Q: What does HSE06 give for cubic Tm2S3 (Ia-3)?
A: The ε∞ is 5.21, the index of refraction is 2.28, the birefringence magnitude is 0.000, the sub-bandgap reflectance is 0.153 and the optical polarizability is 17.0 Å³ per formula unit.

Q: What does HSE06 give for rhombohedral CrGeSe3 (R-3)?
A: The ε∞ is 8.86, the index of refraction is 2.98, the birefringence magnitude is 0.798, the sub-bandgap reflectance is 0.247 and the optical polarizability is 19.4 Å³ per formula unit.

Q: What does r2SCAN give for monoclinic Li2SO4?
A: The ε∞ is 2.19, the ε_ion is 2.22, the index of refraction is 1.48, the birefringence magnitude is 0.008, the sub-bandgap reflectance is 0.038 and the optical polarizability is 5.54 Å³ per formula unit.
In experiments on it, the refractive index is 1.465 (monoclinic, at 589 nm, 298 K) and the size of the birefringence is 0.01 (at 589 nm).

Q: What does r2SCAN give for La2SiO4(CN2) (P-1)?
A: The ε∞ is 3.76, the ε_ion is 9.89, the index of refraction is 1.94, the birefringence magnitude is 0.257, the sub-bandgap reflectance is 0.102 and the optical polarizability is 16.1 Å³ per formula unit.

Q: What does r2SCAN and HSE06 give for VO(SeO4) (C2/c) (remark: has imaginary modes)?
A: The ε∞ is 4.55, the index of refraction is 2.13, the birefringence magnitude is 0.639, the sub-bandgap reflectance is 0.131, the optical polarizability is 11.2 Å³ per formula unit and the frequency of the highest polar LO mode is 975 1/cm.

Task: estimate the PBEsol result for weberite-type NbGd3O7 (C2221).
Answer: ε∞ 5.17, ε_ion 25.3, index of refraction 2.27, birefringence magnitude 0.055, sub-bandgap reflectance 0.151 and optical polarizability 20.6 Å³ per formula unit

Task: estimate the r2SCAN+U and HSE06 result for rhombohedral RhCo5O8 (R-3m).
Answer: ε∞ 5.95, ε_ion 3.29, index of refraction 2.44, birefringence magnitude 0.050, sub-bandgap reflectance 0.175 and optical polarizability 20.5 Å³ per formula unit

Task: estimate the HSE06 result for orthorhombic NbCu3Te2Se2 (Cmm2).
Answer: ε∞ 7.47, index of refraction 2.73, birefringence magnitude 0.142, sub-bandgap reflectance 0.215 and optical polarizability 31.2 Å³ per formula unit